1. orthorhombic Ga7P3As4 (Imm2), neutral P_As defect (site 1 of 4), periodic cell with 28 atoms: DD-r²SCANH theoretical maximum gap around the Fermi energy 1.966 eV, theoretical HOMO-LUMO gap 1.966 eV
2. monoclinic Ga4Al3AsSb6 (Cm): r²SCANh theoretical maximum gap around the Fermi energy 0.298 eV, theoretical HOMO-LUMO gap 0.298 eV
3. famatinite-type In0.25Ga0.75P, Ge_In defect, site fraction 1/4: DFT-HSE06 theoretical maximum gap around the Fermi energy 1.356 eV, theoretical HOMO-LUMO gap 0.000 eV
4. stannite-type MgCu2SnS4, Ag_Cu defect, dopant: Ag, 25%: DFT-HSE06 theoretical maximum gap around the Fermi energy 1.545 eV, theoretical HOMO-LUMO gap 1.545 eV; vs measured: undoped MgCu2SnS4 (I-42m): band gap = 1.6 eV
5. monoclinic PbZrO3 (P2_1/c), F_O defect (next to 3 Zr), site fraction 1/24: DFT-PBEsol theoretical maximum gap around the Fermi energy 2.697 eV, theoretical HOMO-LUMO gap 0.000 eV
6. orthorhombic YSc2N3 (Cmcm), P_N defect (next to 2 Sc and 3 Y), site fraction 1/18: DFT-HSE06 theoretical maximum gap around the Fermi energy 1.832 eV, theoretical HOMO-LUMO gap 1.832 eV
7. Sr3AlO4F (I4/mcm), Cd substituting for Al, 1 in 4: DFT-HSE06 theoretical maximum gap around the Fermi energy 4.027 eV, theoretical HOMO-LUMO gap 1.049 eV, M_tot per cell 1 μB, largest on-site spin moment 0.236 μB
8. monoclinic H2CuSe2O6 (P2_1/c), Ag_Cu defect, site fraction 1/4: LC-ωPBE (remark: not the ground state; doubtful: the cells may be in different spin or electronic states, so their differences needn't come from the stated change) theoretical maximum gap around the Fermi energy 7.908 eV, theoretical HOMO-LUMO gap 7.908 eV, M_tot per cell 2 μB
9. Al4P3As (I-42m), Ti substituting for Al, 1 in 16: DSH (remark: doubtful: the run may have ended in a false, metastable or unconverged electronic or spin state) theoretical maximum gap around the Fermi energy 0.956 eV, theoretical HOMO-LUMO gap 0.000 eV
10. rhombohedral Hg2Zn2Se3Te (R3m), neutral V_Zn defect (site 2 of 2), periodic cell with 32 atoms: DFT-HSE06 (remark: doubtful: the moment doesn't fit the electron count, so bands are partly filled on this k-mesh) theoretical maximum gap around the Fermi energy 0.399 eV, theoretical HOMO-LUMO gap 0.000 eV, M_tot per cell 1 μB, largest on-site spin moment 0.225 μB
11. rhombohedral InGaZnO4 (R3m), Br_O defect (next to 3 Ga), site fraction 1/28: DFT-r2SCAN theoretical maximum gap around the Fermi energy 1.619 eV, theoretical HOMO-LUMO gap 0.000 eV; vs measured: undoped InGaZnO4 (R-3m): band gap = 3.5 eV (single crystal)
12. orthorhombic BaPbHf2O6 (Imm2), S_O defect (site 1 of 3), site fraction 1/18: rev-vdW-DF2 theoretical maximum gap around the Fermi energy 2.977 eV, theoretical HOMO-LUMO gap 2.977 eV